Simulation summary

tetragonal Hf<sub>2</sub>GeSiS<sub>2</sub> in P-4m2 / PBEsol / mass density: 8.738 g/cm³ / mean nearest-neighbor separation: 2.598 angstrom / unit-cell parameter a: 3.538 angstrom / cell parameter along the c axis: 7.922 angstrom / ⟨d<sub>NN</sub>⟩ (S site, 4-fold coordination): 2.646 angstrom
cubic SnSiO<sub>4</sub> in F-43m / PBEsol / mass density: 2.603 g/cm³ / mean nearest-neighbor separation: 1.664 angstrom / unit-cell parameter a: 8.132 angstrom / ⟨d<sub>NN</sub>⟩ (Sn site, 4-fold coordination): 1.906 angstrom
monoclinic Al<sub>4</sub>P<sub>3</sub>As in Cm / PBEsol / mass density: 2.724 g/cm³ / mean nearest-neighbor separation: 2.376 angstrom / unit-cell parameter a: 12.94 angstrom / unit-cell parameter b: 3.905 angstrom / cell parameter along the c axis: 6.756 angstrom / conventional-cell β: 100.1 degrees
cubic tin in Pm-3m / r2SCAN / mass density: 6.892 g/cm³ / mean nearest-neighbor separation: 3.058 angstrom / unit-cell parameter a: 3.058 angstrom / ⟨d<sub>NN</sub>⟩ (Sn site, 6-fold coordination): 3.058 angstrom; vs experiment: Sn (white tin (β, body-centred tetragonal), I41/amd): density 7.3 g/cm³